transition-state theory on optB88-vdW//r²SCAN+rVV10 gives (cyclopentadienyl)indium adsorbed on a full inhibitor layer of (dimethylamino)trimethylsilane (bound by SiMe3(NMe2) → SiC5H14N* + ½ H2; 2.0 per nm²), less one molecule per cell, on clean Mo(110) (1.54 nm² surface unit cell, gas-phase pressure of 10 Pa) (remark: not checked against measurements; with estimated vibrations) a lg θ_eq for molecular adsorption at 250 °C, with no reactions considered of 0.0.

transition-state theory on optB88-vdW//r²SCAN+rVV10 predicts that the reaction MoCl5 → MoCl3* + Cl* + Cl* (in which further bonds part too) on hydroxylated wurtzite ZnO(0001) (5.6 bridging OH/nm²) (1.08 nm² surface unit cell, gas-phase pressure of 10 Pa) (remark: r2SCAN+rVV10 missed its lab check on sticking probabilities; a lower path may exist; includes a rearrangement of the surface; other bonds change too; the polar slab has an unscreened field) has a lg(r_net / s⁻¹) per site, competing pathways excluded, T = 150 °C of 4.2, a lg(r_net / s⁻¹) per site, competing pathways excluded, T = 250 °C of 4.1, a lg(r_net / s⁻¹) per site, competing pathways excluded, T = 350 °C of 4.1 and a lg(r_net / s⁻¹) per site, competing pathways excluded, T = 450 °C of 4.1.

transition-state theory on optB88-vdW//r²SCAN+rVV10 gives the reaction Hf(NMe2)4 → HfC8H24N4(H)* (in which the surface's O-H bond parts, with what it took from the surface in brackets; Hf(NMe2)4 = tetrakis(dimethylamido)hafnium) at a full inhibitor layer of benzotriazole (bound by benzotriazole + OH* → C6H4N3* + H2O; 4.2 per nm²) on a-HfO₂ slab with 6.7 surface OH per nm² (1.19 nm² surface unit cell, gas-phase pressure of 10 Pa) (remark: not checked against measurements; a product has no bond to the surface, and might desorb; includes a rearrangement of the surface; one patch of a glass that a learned potential made; other bonds change too; the inhibitors move aside, over an unknown barrier; with estimated vibrations) a lg(r_net / s⁻¹) per site, competing pathways excluded, T = 150 °C of -22.3, a lg(r_net / s⁻¹) per site, competing pathways excluded, T = 250 °C of -19.1 and a lg(r_net / s⁻¹) per site, competing pathways excluded, T = 350 °C of -16.9.

r²SCAN+rVV10 predicts that the reaction Hf(NMe2)4 → C8H23HfN4* + H* (by C-H scission, on the surface's metal atoms; Hf(NMe2)4 = tetrakis(dimethylamido)hafnium) at a full inhibitor layer of 3-hexyne (bound by hexyne → C6H9* + ½ H2; 3.2 per nm²), less one molecule per cell, on bare cubic TaN(100), distorted (1.54 nm² cell) (remark: not checked against measurements; its electronic state is in doubt; the ideal slab's distortion is peculiar to this cell) has a reaction energy from the separated reactants to the adsorbed products of -0.89 eV.

optB88-vdW//r²SCAN+rVV10 gives the reaction HfCp(NMe2)3 → Hf(NMe2)3* + C5H5* (HfCp(NMe2)3 = (cyclopentadienyl)tris(dimethylamido)hafnium) on clean Cu(100) (1.01 nm² periodic slab model) (remark: not checked against measurements) a reaction energy from the separated reactants to the adsorbed products of -1.79 eV.

transition-state theory on HSE06-D3(BJ)//r²SCAN+rVV10 gives the reaction O-[C3H9Si]* + Ru(EtCp)2 → O-Ru(EtCp)* + [C3H9Si]EtCp (Ru(EtCp)2 = bis(ethylcyclopentadienyl)ruthenium) at a full inhibitor layer of (dimethylamino)trimethylsilane (bound by SiMe3(NMe2) + H* → SiC3H9* + C2H7N; 2.8 per nm²) on Co native oxide surface model: wurtzite CoO(0001), 5.7 OH/nm², all bridging (1.40 nm² surface unit cell, gas-phase pressure of 10 Pa) (remark: not checked against measurements; from a constrained structure, not a true saddle; with estimated vibrations) a log10(k/s⁻¹) from the adsorbed state at 250 °C of -50.2.

transition-state theory on r²SCAN+rVV10 gives the reaction N-H* + Ru(dmbd)(CO)3 → N-Ru(CO)3(dmbd·H)* (Ru(dmbd)(CO)3 = tricarbonyl(2,3-dimethylbutadiene)ruthenium) on amorphous Si3N4 with 4.3 F and 4.3 NH per nm² (1.16 nm² cell, gas at 10 Pa) (remark: this method missed its lab check on sticking probabilities; its edge-sharing tetrahedra may be unusually reactive; one patch of a glass that a learned potential made; the product can fall back, so it assumes a further step that takes 1 s; the slab has a lower form; with estimated vibrations) a lg(r_net / s⁻¹) per site, competing pathways excluded, T = 150 °C of -14.9, a lg(r_net / s⁻¹) per site, competing pathways excluded, T = 250 °C of -13.7, a lg(r_net / s⁻¹) per site, competing pathways excluded, T = 350 °C of -13.9 and a lg(r_net / s⁻¹) per site, competing pathways excluded, T = 450 °C of -14.1.

r²SCAN+rVV10 predicts that the reaction Ru(tmm)(CO)3 → Ru(tmm)(CO)2* + CO (Ru(tmm)(CO)3 = tricarbonyl(trimethylenemethane)ruthenium) on bare amorphous Al2O3 (1.11 nm² cell) (remark: this method missed its lab check on barriers; one patch of a glass that a learned potential made; the adsorbed molecule has a nearly broken bond) has an E_TS − E_IS, with the adsorbed state as initial state (IS) of 1.41 eV.

r²SCAN+rVV10 gives tetrakis(dimethylamido)hafnium adsorbed on a full inhibitor layer of 3-hexyne (bound by hexyne → C6H10*; 0.6 per nm²) on disordered RuO₂ on Ru(0001) with an OH density of 3.8 nm⁻² (ruthenium native-oxide model) (1.57 nm² periodic slab model) (remark: one patch of a glass that a learned potential made) a nearest-neighbour distance from the molecule's Hf to surface O of 2.20 angstrom, a nearest-neighbour distance from the molecule's N to surface Ru of 2.09 angstrom, a precursor Hf height relative to the top of the undisturbed layer (highest heavy atom) of -1.0 angstrom and a Bader charge of the adsorbate of 0.69 e.

transition-state theory on HSE06-D3(BJ)//r²SCAN+rVV10 gives Mo(CO)6 adsorbed on a full inhibitor layer of octylphosphonic acid (bound by OctPO3H2 + OH* → PC8H18O3* + H2O; 4.1 per nm²) on a-SiO₂ slab with 4.1 surface OH per nm² (1.45 nm² surface unit cell, gas-phase pressure of 10 Pa) (remark: not checked against measurements; one patch of a glass that a learned potential made; the slab has a lower form; with estimated vibrations) a lg θ_eq for molecular adsorption at 250 °C, with no reactions considered of -8.3.

transition-state theory on optB88-vdW//r²SCAN+rVV10 gives H2 adsorbed on a full inhibitor layer of 1-hexyne (bound by BuCCH → C6H9* + ½ H2; 6.3 per nm²) on clean Ru(0001) (1.57 nm² periodic slab model) (remark: r2SCAN+rVV10 missed its lab check on layers' densities and losses) a log10 k_des (k_des in s⁻¹) for desorption of the intact molecule at 150 °C of 11.9, a log10 k_des (k_des in s⁻¹) for desorption of the intact molecule at 250 °C of 11.8, a log10 k_des (k_des in s⁻¹) for desorption of the intact molecule at 350 °C of 11.8 and a log10 k_des (k_des in s⁻¹) for desorption of the intact molecule at 450 °C of 11.7.

optB88-vdW//r²SCAN+rVV10 predicts that the reaction Si3H8 → SiH(SiH3)2* + H* on pristine Si₀.₅Ge₀.₅(100) with tilted dimers in a p(2×2) arrangement (1.22 nm² periodic slab model) (remark: not checked against measurements; one random arrangement of the alloy) has a reaction energy from the separated reactants to the adsorbed products of -2.20 eV.

transition-state theory on ωB97M-V//r²SCAN+rVV10 gives B2H6 adsorbed on Ge(100)-(2×1):H with one H per dimer atom (1.28 nm² surface unit cell, gas-phase pressure of 10 Pa) (remark: not checked against measurements) a lg θ_eq for molecular adsorption at 250 °C, with no reactions considered of -8.1.

transition-state theory on HSE06-D3(BJ)//r²SCAN+rVV10 gives the reaction Mo(NtBu)2(NMe2)2 → MoC12H30N4(H)* (in which the surface's Si-H bond parts, with what it took from the surface in brackets; Mo(NtBu)2(NMe2)2 = bis(tert-butylimido)bis(dimethylamido)molybdenum) on Si(100)-(2×1), with one H on each dimer atom (2.36 nm² cell, gas at 10 Pa) (remark: r2SCAN+rVV10 missed its lab check on sticking probabilities; from a constrained structure, not a true saddle; with estimated vibrations) a log10(k/s⁻¹) from the adsorbed state at 250 °C of 10.4.

r²SCAN+rVV10 gives H2 adsorbed on AlN(0001), with NH2 on three in four of the top Al atoms and NH3 on the rest, carrying the product of N-H* + MoCp2H2 → N-MoH2(C5H5)* + CpH (1.00 nm² periodic slab model) (remark: the polar slab has an unscreened field; the precursor's own reaction is doubtful) a shortest H–H distance between the molecule and the surface of 2.42 angstrom and a Bader charge of the adsorbate of -0.01 e.

r²SCAN+rVV10 predicts that the reaction MoOCl4 → MoOCl3* + Cl* at a full inhibitor layer of 3-hexyne (bound by hexyne → C6H9* + ½ H2; 2.8 per nm²), less one molecule per cell, on clean TiN(100) (1.78 nm² periodic slab model) (remark: not checked against measurements; its electronic state is in doubt) has an apparent activation energy relative to the separated reactants of -4.81 eV, an E_TS − E_IS, with the adsorbed state as initial state (IS) of 0.62 eV, a ΔE_TS = E_TS(with inhibitor) − E_TS(without inhibitor), best site on each surface of 0.64 eV and a reaction energy from the separated reactants to the adsorbed products of -4.98 eV.

HSE06-D3(BJ)//r²SCAN+rVV10 gives the reaction Ru(tmm)(CO)3 → Ru(tmm)(CO)2* + CO (Ru(tmm)(CO)3 = tricarbonyl(trimethylenemethane)ruthenium) at a full inhibitor layer of pyridine (bound by pyridine → C5H4N* + H*; 2.0 per nm²), less one molecule per cell, on model native oxide of Mo: a-MoO₃, 4.1 OH nm⁻² (1.46 nm² periodic slab model) (remark: not checked against measurements; from a constrained structure, not a true saddle; one patch of a glass that a learned potential made) an apparent activation energy relative to the separated reactants of 1.16 eV, an E_TS − E_IS, with the adsorbed state as initial state (IS) of 1.95 eV and a ΔE_TS = E_TS(with inhibitor) − E_TS(without inhibitor), best site on each surface of 0.13 eV.

transition-state theory on optB88-vdW//r²SCAN+rVV10 (no better than guessing on published processes) gives the initial uptake of MoF6 with no inhibitor on adsorbate-free Ru(10-10) against non-crystalline Si₃N₄ with 4.3 NH₂ and 4.3 NH per square nanometre (precursor supplied at 10 Pa) (remark: r2SCAN+rVV10 missed its lab check on sticking probabilities; first steps on ideal surfaces, not a film's selectivity; one patch of a glass that a learned potential made; the slab has a lower form; this approach missed its lab check on selectivity; uptake on Ru(10-10) may be too high) a log10 of the uptake rate ratio of Ru(10-10) to Si₃N₄ at 250 °C of 0.5 and a log10 of the uptake rate ratio of Ru(10-10) to Si₃N₄ at 400 °C of 1.8.

transition-state theory on optB88-vdW//r²SCAN+rVV10 gives H2 adsorbed on a full inhibitor layer of benzenethiol (bound by PhSH → C6H5S* + ½ H2; 2.0 per nm²) on clean W(110) (1.48 nm² surface unit cell, gas-phase pressure of 10 Pa) (remark: r2SCAN+rVV10 missed its lab check on layers' densities and losses) a lg θ_eq for molecular adsorption at 250 °C, with no reactions considered of -7.2.

transition-state theory on r²SCAN+rVV10 predicts that bis(ethylcyclopentadienyl)ruthenium adsorbed on a full inhibitor layer of (dimethylamino)trimethylsilane (bound by SiMe3(NMe2) → SiC5H14N* + ½ H2; 2.0 per nm²), less one molecule per cell, on pristine tetragonal W₂N(001) adopting the β-Mo₂N structure (1.46 nm² surface unit cell, gas-phase pressure of 10 Pa) (remark: not checked against measurements; its electronic state is in doubt; the slab has a lower form; with estimated vibrations) has a lg θ_eq for molecular adsorption at 250 °C, with no reactions considered of -2.3.

optB88-vdW//r²SCAN+rVV10 gives the reaction [C4H9S]* + MoO2Cl2 → Cl* + [C4H9S]MoO2Cl at a full inhibitor layer of butanethiol (bound by BuSH → C4H9S* + ½ H2; 5.7 per nm²), less one molecule per cell, on clean Ir(111) (1.59 nm² periodic slab model) (remark: not checked against measurements; from a constrained structure, not a true saddle; the products lie above the transition state; the top may be a constrained point on the way into the layer) an apparent activation energy relative to the separated reactants of -0.65 eV.

transition-state theory on rev-vdW-DF2//r²SCAN+rVV10 gives the reaction MoO2Cl2 → MoOCl2* + O* at a full inhibitor layer of butanethiol (bound by BuSH → C4H9S* + ½ H2; 6.5 per nm²), less one molecule per cell, on clean NiAl(110) (0.92 nm² surface unit cell, gas-phase pressure of 10 Pa) (remark: not checked against measurements; from a constrained structure, not a true saddle; the adsorbed precursor is ionized, so this holds only at about one per cell; the inhibitors move aside, over an unknown barrier; the rate leaves out the wait in a deeper state, so may be far too fast; the reference layer relaxed to a lower form; the top may be a constrained point on the way into the layer; with estimated vibrations) a lg(r_net / s⁻¹) per site, competing pathways excluded, T = 250 °C of -3.8, a lg(r_net / s⁻¹) per site, competing pathways excluded, T = 400 °C of -3.0 and a lg(r_net / s⁻¹) per site, competing pathways excluded, T = 550 °C of -2.5.

transition-state theory on rev-vdW-DF2//r²SCAN+rVV10 gives the reaction Ru(cymene)(C6H7)* + H2 → Ru(C6H7)(H2)* + cymene (with the co-reactant's H-H bond parted) on Cu2O(100) with 5.6 bridging OH per nm² (a model of copper's native oxide), carrying the product of Ru(cymene)(chd) → C16H21Ru* + H* (by C-H scission, and then H2O leaves to the gas, taking the surface's OH with it) (1.43 nm² cell, gas at 10 Pa) (remark: not checked against measurements; a lower path may exist; from a constrained structure, not a true saddle; the precursor's own reaction is doubtful; with estimated vibrations) a log10 of the reaction probability at 250 °C of -16.5.

r²SCAN+rVV10 predicts that bis(acetylacetonato)dicarbonylruthenium adsorbed on hydroxylated monoclinic ZrO2(-111), with 4.5 bridging OH per nm² (1.33 nm² cell) (remark: not checked against measurements; crowded by its periodic images; includes a rearrangement of the surface; the adsorbed molecule has a nearly broken bond) has a ΔE_ads for the molecularly adsorbed state (negative = stable) of -2.11 eV.